DFT results

1. monoclinic HfO2 [P2_1/c, monoclinic], Mo substitutional on Hf, total magnetic moment 1 μB for q = -3 and 0 μB for q = -4, metastable configuration at q = -3: DD-r2SCAN (remark: one charge is never the lowest (negative U); such values missed their lab check) vertical absorption energy for exciting an electron from the defect at charge -4 to the conduction band 1.40 eV
2. InGaZnO4 [P2/m], vacancy of Ga, with its cations ordered, net spin 1 μB at charge 0 and 0 μB at charge -1: HISS (remark: one charge is never the lowest (negative U); the same atoms are lower as another defect; such values missed their lab check) vertical absorption energy for exciting an electron from the defect at charge -1 to the conduction band 3.19 eV, vertical photoluminescence energy for hole capture at charge -1 0.85 eV